Calculated properties

According to r2SCAN, the (10-2) face of Ag7 Ga8 Na1 O16 (P1) has a surface energy of 1.01 J/m².
At the optB86b-vdW level, the (0001) face of As1 Mg1 Tl1 (R-3m) shows a surface energy of 0.19 J/m².
At the r2SCAN+rVV10 level, the (110) face of ordered Sn0.25Ge0.75 (P-4m2) shows a surface energy of 1.04 J/m².
According to r2SCAN, the (001) surface of Ba5Nb2O10 (Cmc21) has a surface energy of 0.58 J/m².
According to r2SCAN, the (100) surface of SrGd2BeO5 (Pnma) has a surface energy of 1.08 J/m².
At the r2SCAN level, the (10-11) face of Al1 Bi1 O3 (R3m) shows a surface energy of 0.97 J/m².
At the r2SCAN level, the (101) face of tribarium silicate (I4/mcm) shows a surface energy of 0.81 J/m².
At the r2SCAN level, the (012) face of K1 La1 Se4 Si1 (P2_1) shows a surface energy of 0.25 J/m².
According to r2SCAN, the (10-11) face of Hf1 O6 Sc1 Ta1 (P321) has a surface energy of 1.50 J/m².
According to r2SCAN, the (111) face of Sr2PbO4-type dicadmium stannate has a surface energy of 1.09 J/m².
At the r2SCAN+rVV10 level, the (100) face of Ca1 Cd2 S1 Se2 (Cmc2_1) shows a surface energy of 0.45 J/m².
According to r2SCAN+rVV10, the (0001) face of gallium monosulfide (R3m) has a surface energy of 0.13 J/m².
According to r2SCAN, the (111) face of Cu6 In1 O8 (Fm-3m) has a surface energy of 0.83 J/m².
According to r2SCAN, the (110) face of Ag1 La5 S8 (I-4) has a surface energy of 0.59 J/m².
According to r2SCAN, the (0001) surface of Li3LaP2 (P-3m1) (remark: may be polar) has a surface energy of 0.92 J/m².
At the r2SCAN level, the (10-1) surface of Ba(O2)2 (P-1) shows a surface energy of 0.21 J/m².
According to r2SCAN+rVV10, the (102) surface of KSrNb2O6 (P4/mmm) has a surface energy of 1.49 J/m².
According to r2SCAN+rVV10, the (021) surface of Li4PdCrO6 (C2) (remark: may be polar) has a surface energy of 1.26 J/m².
According to r2SCAN+rVV10, the (20-1) surface of NaGeSbO5 (C2/c) has a surface energy of 1.44 J/m².
According to r2SCAN, the (10-11) face of Ag2 C2 O6 Zn1 (R-3) has a surface energy of 0.51 J/m².
At the r2SCAN level, the (001) face of Cs1 Cu1 Se4 Sm2 (Cmcm) shows a surface energy of 0.40 J/m².
According to r2SCAN, the (105) face of Gd1 Ge2 Ni2 (I4/mmm) has a surface energy of 1.35 J/m².
At the r2SCAN level, the (10-11) face of As2 Li4 Y1 (R-3m) shows a surface energy of 0.70 J/m².
At the r2SCAN level, the (111) face of Hf1 Nb2 Re1 (Fm-3m) shows a surface energy of 2.55 J/m².